Simulation summary

MgLaFe in C2/m, monoclinic, under 2 GPa pressure by PBEsol => near-Fermi-level density of states (DOS, window half-width ≈ 0.2 eV) 0.978 states/eV per atom
KPrS2 in R-3m, rhombohedral by OFR2 => near-Fermi-level density of states (DOS, window half-width ≈ 0.2 eV) 1.049 states/eV per atom, mean Fermi speed 0.755 10⁵ m/s, near-EF spin polarization 100 %, largest local spin magnetic moment μ_spin 1.847 μB
PtTa2Te5Se in Cm, monoclinic by rVV10 => near-Fermi-level density of states (DOS, window half-width ≈ 0.2 eV) 0.235 states/eV per atom
TiCuNiGa in F-43m, cubic by r2SCAN => near-Fermi-level density of states (DOS, window half-width ≈ 0.2 eV) 0.431 states/eV per atom, mean Fermi speed 3.410 10⁵ m/s, G_VRH 57.36 GPa, isotropic Young's modulus in the Voigt–Reuss–Hill (VRH) scheme 154.5 GPa, single-crystal elastic constant C11 197.8 GPa, single-crystal elastic constant C12 152.8 GPa
MgSn3 in Pm-3m, cubic by LDA (VWN) (remark: doubtful) => near-Fermi-level density of states (DOS, window half-width ≈ 0.2 eV) 0.525 states/eV per atom, mean Fermi speed 7.968 10⁵ m/s
TiTaRu2Ga4 in P4mm, tetragonal, keeping the TiTaRu2Al4 lattice by r2SCAN => near-Fermi-level density of states (DOS, window half-width ≈ 0.2 eV) 0.633 states/eV per atom
Hf3TiRu2 in Amm2 by PBEsol => near-Fermi-level density of states (DOS, window half-width ≈ 0.2 eV) 0.981 states/eV per atom
HfPd2Cu in P4/mmm, tetragonal by HSE12s => near-Fermi-level density of states (DOS, window half-width ≈ 0.2 eV) 0.568 states/eV per atom, mean Fermi speed 4.195 10⁵ m/s